First-principles data

We ran PET-OMat-S (machine-learned potential) on Zr<sub>3</sub>NiIn<sub>2</sub> in P-3m1 and found that its ΔH<sub>f</sub> is -0.2 eV per atom.